Simulation summary

hafnium diboride (P6/mmm), AlB2-type, uniaxial tension along [0001], other stress components relaxed | r2SCAN | ε_trans (⊥ load, ⊥ [2-1-10]) at ε_axial = +1%: -0.2 % | ε_trans (⊥ load, ⊥ [2-1-10]) at ε_axial = +2.5%: -0.4 % | ε_trans (⊥ load, ⊥ [2-1-10]) at ε_axial = +5%: -0.8 % | ε_trans (⊥ load, ⊥ [2-1-10]) at ε_axial = +7.5%: -1.1 % | ε_trans (⊥ load, ⊥ [2-1-10]) at ε_axial = +10%: -1.5 % | ε_trans (⊥ load, ⊥ [2-1-10]) at ε_axial = +12.5%: -1.7 %
SiGe (F-43m) at a substitutional S doping level of 7.3×10²⁰ cm⁻³ (Ge-site dopant fraction x = 3.12%), long-range-ordered alloy, periodic impurities in the neutral charge state, lattice vectors from r2SCAN before doping, defect point group -43m, SOC off | HSE06 on r2SCAN geometries (remark: not checked against measurements; another form is close in energy, and other methods may prefer it; its carriers are neither clearly free nor bound) | computed occupied–unoccupied gap of the doped cell on the sampled k-grid: 0.044 eV
Hf2Si2O5N2 in non-crystalline form, reaction Hf-O + H2 → Hf-H + H-O of one molecule with one Hf-O bond, at one 2.11 Å bond picked for a low product, with the attacked Hf bonded to 4 O and 2 N, and the leaving O to 3 Hf at angles of 91° and 122° to the bond | rev-vdW-DF2 on r2SCAN+rVV10 geometries (remark: barely checked against measurements; a learned potential made the glass; probably about 0.2 eV too low, to judge by coupled cluster on molecules; the search is unsure in glasses with a metal) | ΔE‡ (relative to the separated gas molecule and glass): 1.43 eV | activation energy relative to the molecule's lowest-energy state next to the bond: 0.52 eV
corundum (aluminium oxide), complex formed by Mg substituting for Al and Zr substituting for Al, lowest-energy structure taken separately for each charge | HSEsol (remark: the supercell may bias an open shell's anisotropy; not checked against measurements) | minimum principal component of the elastic dipole tensor, charge state +1, Fermi level at the valence band maximum (positive for expansion): 22.6 eV | middle eigenvalue of the elastic dipole tensor, charge state +1, EF at the valence band maximum (positive for lattice expansion): 24.7 eV | P_max(q = +1, EF = E_VBM), largest eigenvalue of the elastic dipole tensor (positive = expansion): 27.0 eV
V-substituted 2H-MoS2 (P63/mmc, 3.12% of Mo replaced, N_V = 5.8×10²⁰ cm⁻³), ordered uncharged dopants in a bulk layered crystal, r2SCAN+rVV10-optimized lattice of the undoped material, spin-orbit effects ignored | HSE06 on r2SCAN+rVV10 geometries (remark: not checked against measurements) | Ω_cell × rms hole–dopant matrix element Mkk′ for k and k′ 0.57 Å⁻¹ apart at 0.48 eV from the band edge: 120 eV Å³
2H-tungsten(IV) selenide, complex formed by Cl substituting for Se and Ta substituting for W, 2H polytype, lattice fixed to experiment, defect charge 0, point group Cs | RPBE | average distance between the defect Cl atom and 2 neighboring W atoms: 2.477 Å
Al8 As7 Sb1 (F-43m), Co interstitial, ordered phase of the alloy | r2SCAN (remark: this charge state isn't settled) | Q_Bader(Co), q = 0: -0.39 e
low-cristobalite SiO2 (101) facet terminated by single silanols at 4.9/nm², Zn atom (in CH2Zn; bonded to C, and to O of the surface) of the adsorbed product of the step O-ZnMe* + H → O-Zn(CH2)* + H2 (earlier: ZnMe2 binds at O-H and loses Me as CH4), adsorbed at an areal density of 0.61/nm² | HSE06 ΔSCF on r2SCAN+rVV10 geometries (remark: its lab check passed, but had no case like this; its calibration, in a metal, may not carry over; the product may have lower forms) | Zn 2p3/2 binding energy (referenced to the vacuum level of the adsorbate-free surface, calibrated to one measured line): 1028.55 eV
amorphous In-Ga-Zn oxide (In:Ga:Zn = 5:1:6), Zn atom (with a share of the trapped electrons; neighbours O at 1.95, 1.97 and 2.12 Å; nearest metal Zn at 2.60 Å; 1.74 Å from the defect) at an O vacancy (charge 0; the missing O was bonded to 4 Zn; nearest metals Zn at 1.5 Å, Zn at 1.6 Å, Zn at 1.7 Å, Zn at 2.9 Å and Zn at 3.2 Å) | LAK on r2SCAN geometries (remark: such values missed their lab check; a learned potential made the glass) | electric quadrupole interaction constant C_Q(⁶⁷Zn): 19.6 MHz | quadrupolar asymmetry parameter ηQ: 0.24
metallic silver (Fm-3m), vacancy-assisted Rh migration, on the Ag sublattice, in a pair with one Ag vacancy | r2SCAN (remark: not checked against measurements) | Em (3D): 1.27 eV | highest saddle-point energy for solute jumps, relative to the most stable solute–vacancy pair: 1.27 eV | Eb(solute–vacancy), with Eb > 0 for attraction: 0.02 eV
antipolar orthorhombic (Pbca) Hf0.5Zr0.5O2 with La on 3.12% of the cation sites and H on 1.56% of the anion sites, stress-free, one quasi-random Zr16Hf15LaO63H cell | PBEsol (remark: not checked against measurements) | computed band gap Eg (counting any defect levels): 3.87 eV
4H-carborundum, complex formed by F substituting for C and Ge substituting for Si, 4H structure, charge state -1, defect point group C1 | RPBE at r2SCAN's lattice | F-Si bond distance at the defect site: 1.662 Å
elemental ruthenium (P6_3/mmc), pair of an off-centre F in a vacant Ru site and a substitutional S on the Ru site, supercell, N_sites = 96 | PBEsol on rescaled r2SCAN geometries (remark: the same calculation in r2SCAN missed its lab check on indium's pairs in Cu and Ag; may include binding to the vacancy beside F; the two sharing one site, which wasn't tried, may be lower; the interaction reaches far, so further shells and periodic images may matter) | binding energy Eb in the most energetically favorable arrangement identified (positive values indicate attraction): 1.353 eV
hexagonal lanthanum(III) oxide (P-3m1), Co substituting for La, charge +3, spin 5/2, about Cs symmetry, nucleus: O with 1 Co at 1.83 Å and 3 La at 2.40 to 2.44 Å, 1.83 Å from the atom with the most spin | HSE06 (remark: a lower, rearranged state exists) | principal component of A(¹⁷O) with the smallest absolute value: -8.64 MHz | oxygen-17 hyperfine interaction tensor eigenvalue with the middle absolute value: -8.70 MHz | ¹⁷O HFC principal value Aii (greatest in magnitude): -23.8 MHz | core-polarization contribution to the ¹⁷O isotropic hyperfine coupling constant: 9.95 MHz
van der Waals heterostructure of monolayer HfSe2 on polar monolayer In2S3 (α-In2Se3 structure), 1×1 stacked on 1×1, lattice mismatch accommodated by straining the polar layer, polarized away from HfSe2 with its sixfold-coordinated side in contact | r2SCAN+rVV10 (remark: not checked against measurements) | electrostatic potential offset of the upper vacuum from the lower vacuum: -1.615 V
SiO2 on Si(001), O atom (bonded to 2 Si at 1.64 to 1.65 Å with an angle of 153°; 3.9 Å from the defect's centre; 0.3 Å into the Si from the interface) at a Si dangling bond (backed by three Si, a model of the Pb1 centre) with added S (charge 0; spin moment 1 μB; 0.3 Å into the Si from the interface) in a stack | PBEsol ΔSCF on HSE06 geometries (remark: atoms' shifts narrowly missed their lab check; one small model of the interface; includes this model's interface dipole) | initial-state component of the O 1s binding-energy shift, referenced to the average peak position inside the pristine a-SiO2: 0.09 eV | ΔBE(O 1s), final-state component, w.r.t. avg. BE inside defect-free a-SiO2: -1.44 eV
MgCl2(s) (R-3m), etch reaction MgCl2(s) + 2 CH3COOH(g) → Mg(CH3COO)2(g) + 2 HCl(g) | RPBE//r2SCAN+rVV10 (remark: only r2SCAN+rVV10 has a lab check's verdict) | overall reaction energy per atom removed: 1.23 eV
SiO2 on Si0.75Ge0.25(110) strained to Si, O atom (bonded to 2 Si at 1.61 to 1.65 Å with an angle of 138°; 3.3 Å from the defect's centre; 0.4 Å into the amorphous SiO2 from the interface) at a Si dangling bond (backed by three Si, a centre of the Pb family) (charge 0; spin moment 1 μB; 1.0 Å into the Si0.75Ge0.25 from the interface) in a stack | HSE06 ΔSCF (remark: atoms' shifts narrowly missed their lab check; one small model of the interface; the mean of any spin-split line) | O 1s XPS peak shift toward higher binding energy from the average position inside the amorphous SiO2 before the defect is introduced: -0.99 eV
wurtzite CdSe (P63mc), vanadium (V, which isn't a vacancy) on Cd's site | r2SCAN+rVV10 | d_min(V–Se), q = 0: 2.53 Å | vanadium displacement from the lattice site in the 0 charge state: 0.13 Å
Cl-covered Si0.5Ge0.5(100) surface (2×1, 1 Cl on each dimer atom), etch step (*Si)SiCl3 → *SiCl + SiCl2(g) (SiCl2 leaving; once the site has reacted with 2 Cl2), at the Si whose 2.06 Å and 2.46 Å bonds rupture, initially bound to Cl at 2.05, 2.05 and 2.06 Å and to Si at 2.46 Å, lateral cell area 1.22 nm² | r2SCAN+rVV10 (remark: includes the strain of a crowded layer; one random arrangement of the alloy) | ZPVE correction to the barrier height: -0.03 eV
HfNF3* + H* → HfNF2* + HF* on HfN(100) (Hf/N termination) | r2SCAN+rVV10//rev-vdW-DF2 (remark: the same calculation in rev-vdW-DF2 missed its lab check; a much lower path may exist; the saddle is mainly another motion than the bond's breaking; a reactant or product has no intact minimum) | ΔE‡ from the separately adsorbed reactants: 3.78 eV
five-coordinate site of ScF3(100), ligand transfer F* + In(CH3)3 → CH3* + InF(CH3)2, which hands CH3 to a top Sc atom (originally bonded to 5 F), 1.62 nm² surface cell | r2SCAN+rVV10 (remark: this method missed its lab check on barriers; no saddle was found; the product has a lower form) | reaction barrier with respect to the adsorbed reactant: 3.57 eV
bare NiSi(010), in the setting Pnma, whose b is the shortest axis, Si atom (bonded to 2 H and 2 N, and to 2 Ni of the surface) of intact adsorbed SiH2(NHtBu)2, coverage 0.44 per nm² | r2SCAN ΔSCF on r2SCAN+rVV10 geometries (remark: not checked against measurements; the thin slab distorts; the surface is metastable, as it has a lower form) | core-level Si 2p3/2 binding-energy shift (relative to Si bonded to 2 H and 2 N in gaseous SiH2(NHtBu)2, after adding the adsorbate-free surface's work function): -0.33 eV | initial-state part of the Si 2p3/2 shift (relative to Si bonded to 2 H and 2 N in gaseous SiH2(NHtBu)2, after adding the adsorbate-free surface's work function): 2.45 eV | final-state (screening) part of the Si 2p3/2 shift (relative to Si bonded to 2 H and 2 N in gaseous SiH2(NHtBu)2, after adding the adsorbate-free surface's work function): -2.78 eV
non-crystalline In–Ga–Zn oxide with [In]:[Ga]:[Zn] = 3:1:2, In atom (bonded to 6 O; 3.68 Å from the defect) at interstitial H (charge -1; as a hydroxyl; nearest metals Ga at 2.3 Å, Zn at 2.6 Å, In at 2.7 Å, Ga at 2.8 Å and In at 2.8 Å) | HSE06 on r2SCAN geometries (remark: such values missed their lab check, which had only other elements; a learned potential made the glass; it may ionize in a larger cell; metals trap two of the electrons, and in HSE06 such forms are almost never as stable as charge +1; the sign means little, as η is near 1) | ¹¹⁵In NMR quadrupolar coupling parameter C_Q: -187 MHz
Pt(111) (clean surface), Si atom (in C6H18N3Si; bonded to 3 N, and to Pt of the surface) of reacted SiH(NMe2)3 (split into C6H18N3Si (on Pt) and H (on Pt)), adsorbed at an areal density of 0.94/nm² | PBEsol ΔSCF on r2SCAN+rVV10 geometries (remark: its lab check passed, but had no case like this; other products may be lower) | BE(Si 2p3/2) relative to the Fermi edge with single-line experimental calibration: 100.99 eV
hafnium(IV) silicate (I4_1/amd), complex formed by Al substituting for Si and P substituting for Si, charge -1, spin 1/2, about C1 symmetry, nucleus: Hf with 8 O at 2.10 to 2.27 Å, 3.49 Å from the atom with the most spin | HSE06 (remark: this charge is never the stable one; the isotropic part lacks core polarization) | smallest-magnitude principal value of the ¹⁷⁷Hf hyperfine tensor: -6.12 MHz | intermediate-magnitude principal value of the ¹⁷⁷Hf hyperfine tensor: -7.09 MHz | ¹⁷⁷Hf principal hyperfine coupling constant (largest in magnitude): -7.17 MHz
O vacancy near the a-SiO2/monolayer-MoS2 interface, 4.5 Å into the amorphous SiO2 from interface 1, total charge 0, reaction: Si-Si + H2O → Si-OH + H-Si | r2SCAN+rVV10 + transition-state theory with a kT/h prefactor (remark: one path at one site in one model; may include a change elsewhere in the stack; the products have a lower arrangement; not checked against measurements) | zero-point-corrected log10 of the reverse reaction rate in s⁻¹ at 125 °C: -20.6 | zero-point-corrected log10 of the reverse reaction rate in s⁻¹ at 400 °C: -6.7
gaseous SiH3(iBu), name: isobutylsilane | G0W0@ωB97X-D3(BJ)//ωB97X-D3(BJ) (remark: not checked against measurements) | vertical ionization energy from occupied level 12 (counted from the HOMO, degenerate levels as one): 22.3 eV | vertical ionization energy from occupied level 13 (counted from the HOMO, degenerate levels as one): 25.5 eV
an In vacancy near the interface of Al2O3 on In-terminated InP(001), 1.2 Å into the InP from interface 1, the upper cation-terminated (001) face of InP against Al2O3, at a site bonded to 2 O + 2 P | r2SCAN (remark: one site in one model; a metastable level in HSE06; the defect moves or rebonds away from this site; a charge may be bound only by the small cell; the same calculation in HSE06 missed its lab check) | E(+3/+2) − EV, with EV of InP: 0.39 eV
freestanding ZrO2 membrane with (101) faces and 6 cation layers, derived from the tetragonal P42/nmc polymorph, indexed in a 3.6 × 3.6 × 5.2 Å basis, double-sided H2O adsorption, 2 per side per 45 Å² cell | r2SCAN+rVV10 (remark: not checked against measurements; sensitive to the arrangement of H; the k-mesh can miss a band edge) | depth of the bulk conduction band minimum below the mean vacuum level of the two faces: 2.39 eV
a Si vacancy near the interface of SiO2 on 4H-SiC(1-100), 2.8 Å into the 4H-SiC from interface 1, at a site bonded to 4 C | HSE06 (remark: one site in one model; the defect moves or rebonds away from this site; this method missed its lab check) | +2/+1 CTL referenced to the 4H-SiC VBM: 1.15 eV | depth of the +2/+1 charge transition level below the conduction band edge of 4H-SiC: 1.98 eV | (+2/+1) charge transition level above the VBM of amorphous SiO2: 3.31 eV | conduction band minimum of amorphous SiO2 minus the (+2/+1) charge transition level: 4.17 eV | +1/-1 CTL referenced to the 4H-SiC VBM: 2.00 eV | depth of the +1/-1 charge transition level below the conduction band edge of 4H-SiC: 1.14 eV
non-crystalline In–Ga–Zn oxide with [In]:[Ga]:[Zn] = 2:3:1, O atom (bonded to 1 In and 2 Ga; 2.69 Å from the defect) at interstitial H (charge -1; as H on metal; nearest metals In at 1.9 Å, In at 1.9 Å, In at 2.8 Å, Ga at 3.0 Å and Ga at 3.1 Å) | r2SCAN (remark: not checked against measurements; a learned potential made the glass; usually not the lowest form at this charge; includes a lasting rearrangement of the glass; without the cell's charged background, about 0.2 eV higher per unit of positive charge; with the core hole its sign may differ) | initial-state O 1s core-level binding energy shift relative to the O average in the defect-free film: 0.21 eV | initial-state ΔBE(O 1s) vs. the same atom without the defect: 0.13 eV